DFT results

An In atom (neighbours O at 2.00, 2.03, 2.15 and 2.20 Å; nearest metal Zn at 3.11 Å; 2.33 Å from the defect) at an O vacancy (charge +2; the missing O was bonded to 1 In, 1 Ga and 1 Zn; nearest metals In at 2.3 Å, Zn at 2.4 Å, Ga at 2.8 Å, In at 3.1 Å and Ga at 3.4 Å) in reduced-density amorphous InGaZnO4 (ρ = 5.24 g cm⁻³) was studied in r2SCAN ΔSCF (remark: not checked against measurements; a learned potential made the glass; without the cell's charged background, about 0.2 eV higher per unit of positive charge), where its core-level In 3d binding-energy shift (relative to its element's mean in the defect-free film) equals 1.18 eV.
An In atom (neighbours O at 2.03, 2.05, 2.15, 2.20 and 2.22 Å; nearest metal In at 3.12 Å; 2.31 Å from the defect) at an O vacancy (charge +2; the missing O was bonded to 4 In; nearest metals In at 1.9 Å, In at 2.3 Å, In at 2.6 Å, In at 2.8 Å and In at 3.0 Å) in amorphous In2O3 was studied in LAK ΔSCF on r2SCAN geometries (remark: not checked against measurements; a learned potential made the glass; without the cell's charged background, about 0.2 eV higher per unit of positive charge), where its core-level In 3d binding-energy shift (relative to its element's mean in the defect-free film) equals 0.47 eV.
An In atom (with a share of the trapped electrons; neighbours O at 2.10, 2.17, 2.40 and 2.64 Å; nearest metal In at 3.02 Å; 4.35 Å from the defect) at interstitial H (charge -1; as a hydroxyl; nearest metals Ga at 2.4 Å, Ga at 2.4 Å, Ga at 2.6 Å, In at 2.9 Å and In at 3.1 Å) in indium gallium oxide (amorphous, 1 In per 1 Ga) was studied in LAK ΔSCF on r2SCAN geometries (remark: not checked against measurements; a learned potential made the glass; it may ionize in a larger cell; metals trap two of the electrons, and in HSE06 such forms are almost never as stable as charge +1; includes a lasting rearrangement of the glass; without the cell's charged background, about 0.2 eV higher per unit of positive charge), where its core-level In 3d binding-energy shift (relative to its element's mean in the defect-free film) equals -0.56 eV.
An In atom (with a share of the trapped electrons; neighbours O at 2.15, 2.15 and 2.38 Å; nearest metal In at 3.22 Å; 2.46 Å from the defect) at an O vacancy holding one H (charge -1; as H on metal; the missing O was bonded to 2 In and 1 Ga; nearest metals Ga at 1.9 Å, In at 2.2 Å, In at 2.5 Å, In at 3.5 Å and In at 3.7 Å) in amorphous In-Ga-Zn oxide (In:Ga:Zn = 3:1:1) was studied in LAK ΔSCF on r2SCAN geometries (remark: not checked against measurements; a learned potential made the glass; it may ionize in a larger cell; metals trap two of the electrons, and in HSE06 such forms are almost never as stable as charge +1; without the cell's charged background, about 0.2 eV higher per unit of positive charge), where its core-level In 3d binding-energy shift (relative to its element's mean in the defect-free film) equals -0.98 eV.
Within HSE06 ΔSCF on r2SCAN geometries, an In atom (with a share of the trapped electrons; neighbours O at 2.15, 2.17, 2.28 and 2.40 Å; nearest metal In at 2.83 Å; 1.9 Å from the defect) at an O vacancy (charge 0; the missing O was bonded to 3 In; nearest metals In at 1.8 Å, In at 1.9 Å, In at 2.7 Å, Zn at 3.0 Å and Zn at 3.3 Å) in indium zinc oxide (amorphous, 1 In per 1 Zn) (remark: not checked against measurements; a learned potential made the glass) is found to have a core-level In 3d binding-energy shift (relative to its element's mean in the defect-free film) of 0.19 eV.
Within LAK ΔSCF on r2SCAN geometries, an In atom (neighbours O at 2.13, 2.19, 2.20, 2.24 and 2.26 Å; H at 1.89 Å; nearest metal Ga at 3.23 Å; 1.89 Å from the defect) at an O vacancy holding two H (charge +2; as one H on metal and a hydroxyl; the missing O was bonded to 2 In, 1 Ga and 1 Zn; nearest metals In at 2.1 Å, Zn at 2.2 Å, In at 2.2 Å, Ga at 2.4 Å and Ga at 3.7 Å) in amorphous oxide with a metal composition of In:Ga:Zn = 10:1:1 (remark: not checked against measurements; a learned potential made the glass; without the cell's charged background, about 0.2 eV higher per unit of positive charge) is found to have a core-level In 3d binding-energy shift (relative to its element's mean in the defect-free film) of 0.23 eV.
A random atom in amorphous In-Ga-Zn oxide (In:Ga:Zn = 2:1:1) (defect-free) was studied in LAK ΔSCF on r2SCAN geometries (remark: not checked against measurements; a learned potential made the glass), where its core-level In 3d binding-energy shift (relative to its element's mean in the defect-free film, mean over 14 sites) equals 0.01 eV, its core-level In 3d binding-energy shift (relative to its element's mean in the defect-free film, lowest of 14 sites) equals -0.35 eV, its core-level In 3d binding-energy shift (relative to its element's mean in the defect-free film, highest of 14 sites) equals 0.73 eV, its scatter (1σ) of the core-level In 3d binding-energy shift (over 14 sites) equals 0.29 eV, its core-level In 3d binding-energy shift (relative to its element's mean in the defect-free film, mean over the 6 sites where it's bonded to 5 O) equals 0.10 eV and its core-level In 3d binding-energy shift (relative to its element's mean in the defect-free film, mean over the 8 sites where it's bonded to 6 O) equals -0.06 eV.
An In atom (with a share of the trapped electrons; neighbours O at 2.15, 2.18 and 2.46 Å; nearest metal In at 2.81 Å; 2.0 Å from the defect) at an O vacancy (charge 0; the missing O was bonded to 2 In and 2 Zn; nearest metals In at 2.0 Å, In at 2.2 Å, Zn at 2.6 Å, Zn at 3.1 Å and In at 3.7 Å) in amorphous oxide with a metal composition of In:Ga:Zn = 2:1:2 was studied in r2SCAN ΔSCF (remark: not checked against measurements; a learned potential made the glass; it may ionize in a larger cell), where its core-level In 3d binding-energy shift (relative to its element's mean in the defect-free film) equals -0.55 eV.
An In atom (neighbours O at 2.15, 2.21, 2.24, 2.34, 2.35 and 2.57 Å; H at 1.81 Å; nearest metal In at 2.89 Å; 1.81 Å from the defect) at interstitial H (charge -1; as H on metal; nearest metals In at 1.8 Å, In at 2.2 Å, In at 2.5 Å, In at 3.0 Å and In at 3.2 Å) in indium gallium oxide (amorphous, 2 In per 1 Ga) was studied in LAK ΔSCF on r2SCAN geometries (remark: not checked against measurements; a learned potential made the glass; usually not the lowest form at this charge; includes a lasting rearrangement of the glass; without the cell's charged background, about 0.2 eV higher per unit of positive charge), where its core-level In 3d binding-energy shift (relative to its element's mean in the defect-free film) equals 0.20 eV.
Within LAK ΔSCF on r2SCAN geometries, an In atom (neighbours O at 2.12, 2.13, 2.16, 2.23, 2.28 and 2.28 Å; nearest metal In at 2.97 Å) in amorphous In-Zn oxide (In:Zn = 5:1) (defect-free, quenched sample 2) (remark: not checked against measurements; a learned potential made the glass) is found to have a core-level In 3d binding-energy shift (relative to its element's mean in the defect-free film) of 0.00 eV.
Within r2SCAN ΔSCF, an In atom (with a share of the trapped electrons; neighbours O at 2.17, 2.21 and 2.30 Å; nearest metal In at 2.94 Å; 1.35 Å from the defect) at an O vacancy (charge 0; the missing O was bonded to 2 In and 1 Zn; nearest metals In at 1.4 Å, In at 2.1 Å, Zn at 2.2 Å, In at 3.2 Å and Zn at 3.3 Å) in amorphous oxide with a metal composition of In:Ga:Zn = 5:1:3 (remark: not checked against measurements; a learned potential made the glass) is found to have a core-level In 3d binding-energy shift (relative to its element's mean in the defect-free film) of 0.15 eV.
Within r2SCAN ΔSCF, an In atom (with a share of the trapped electrons; neighbours O at 2.20, 2.22, 2.23, 2.41 and 2.61 Å; nearest metal Ga at 2.82 Å; 6.3 Å from the defect) at an O vacancy holding one H (charge -1; as H on metal; the missing O was bonded to 3 In and 1 Ga; nearest metals Ga at 2.0 Å, In at 2.3 Å, In at 2.3 Å, In at 2.8 Å and Zn at 3.5 Å) in amorphous oxide with a metal composition of In:Ga:Zn = 3:2:1 (remark: not checked against measurements; a learned potential made the glass; it may ionize in a larger cell; metals trap two of the electrons, and in HSE06 such forms are almost never as stable as charge +1; includes a lasting rearrangement of the glass; without the cell's charged background, about 0.2 eV higher per unit of positive charge) is found to have a core-level In 3d binding-energy shift (relative to its element's mean in the defect-free film) of -0.82 eV.
An In atom (with a share of the trapped electrons; neighbours O at 2.24, 2.26, 2.29, 2.30 and 2.34 Å; nearest metal Ga at 2.61 Å; 2.34 Å from the defect) at interstitial H (charge -1; as a hydroxyl; nearest metals In at 2.3 Å, In at 2.4 Å, In at 2.4 Å, In at 2.8 Å and In at 2.9 Å) in amorphous oxide with a metal composition of In:Ga:Zn = 3:1:2 was studied in LAK ΔSCF on r2SCAN geometries (remark: not checked against measurements; a learned potential made the glass; it may ionize in a larger cell; metals trap two of the electrons, and in HSE06 such forms are almost never as stable as charge +1; without the cell's charged background, about 0.2 eV higher per unit of positive charge), where its core-level In 3d binding-energy shift (relative to its element's mean in the defect-free film) equals -0.27 eV.
An In atom (with a share of the trapped electrons; neighbours O at 2.12, 2.23 and 2.30 Å; nearest metal In at 2.99 Å; 3.58 Å from the defect) at an O vacancy holding one H (charge -1; as H on metal; the missing O was bonded to 1 In, 1 Ga and 2 Zn; nearest metals Ga at 1.7 Å, Zn at 2.1 Å, In at 2.5 Å, Zn at 2.9 Å and Zn at 3.5 Å) in amorphous oxide with a metal composition of In:Ga:Zn = 4:2:3 was studied in r2SCAN ΔSCF (remark: not checked against measurements; a learned potential made the glass; it may ionize in a larger cell; metals trap two of the electrons, and in HSE06 such forms are almost never as stable as charge +1; without the cell's charged background, about 0.2 eV higher per unit of positive charge), where its core-level In 3d binding-energy shift (relative to its element's mean in the defect-free film) equals -0.23 eV.
An In atom (bonded to 6 O at 2.08 to 2.46 Å; 3.5 Å into the amorphous InGa3Zn2O8 from the interface) in a stack of non-crystalline HfO2 layer over a non-crystalline InGa3Zn2O8 underlayer was studied in PBEsol ΔSCF on HSE06 geometries (remark: atoms' shifts narrowly missed their lab check; one small model of the interface), where its core-level In 3d binding-energy shift (relative to the mean line inside the amorphous InGa3Zn2O8) equals -0.12 eV, its initial-state part of the In 3d shift (relative to the mean line inside the amorphous InGa3Zn2O8) equals -0.13 eV and its final-state (screening) part of the In 3d shift (relative to the mean line inside the amorphous InGa3Zn2O8) equals 0.01 eV.
Within LAK ΔSCF on r2SCAN geometries, an In atom (neighbours O at 2.06, 2.06, 2.14, 2.15 and 2.18 Å; nearest metal Zn at 3.18 Å; 2.43 Å from the defect) at interstitial H (charge +1; as a hydroxyl; nearest metals Zn at 2.3 Å, In at 2.4 Å, In at 2.5 Å, Zn at 2.6 Å and In at 3.0 Å) in amorphous oxide with a metal composition of In:Ga:Zn = 5:1:6 (remark: not checked against measurements; a learned potential made the glass; without the cell's charged background, about 0.2 eV higher per unit of positive charge) is found to have a core-level In 3d binding-energy shift (relative to its element's mean in the defect-free film) of 0.11 eV.
Within HSE06 ΔSCF on r2SCAN geometries, an In atom (with a share of the trapped electrons; neighbours O at 2.05, 2.18, 2.19 and 2.30 Å; nearest metal In at 2.83 Å; 2.03 Å from the defect) at an O vacancy (charge 0; the missing O was bonded to 3 In; nearest metals In at 1.6 Å, In at 2.0 Å, In at 2.3 Å, In at 3.6 Å and In at 3.6 Å) in indium zinc oxide (amorphous, 2 In per 1 Zn) (remark: not checked against measurements; a learned potential made the glass; it may ionize in a larger cell) is found to have a core-level In 3d binding-energy shift (relative to its element's mean in the defect-free film) of -0.37 eV.
Within LAK ΔSCF on r2SCAN geometries, an In atom (neighbours O at 2.07, 2.09, 2.18 and 2.27 Å; H at 1.79 Å; nearest metal Ga at 3.04 Å; 1.79 Å from the defect) at interstitial H (charge -1; as H on metal; nearest metals In at 1.8 Å, In at 2.1 Å, Ga at 2.9 Å, In at 3.0 Å and Ga at 3.4 Å) in amorphous oxide with a metal composition of In:Ga:Zn = 2:3:1 (remark: not checked against measurements; a learned potential made the glass; usually not the lowest form at this charge; without the cell's charged background, about 0.2 eV higher per unit of positive charge) is found to have a core-level In 3d binding-energy shift (relative to its element's mean in the defect-free film) of -0.46 eV.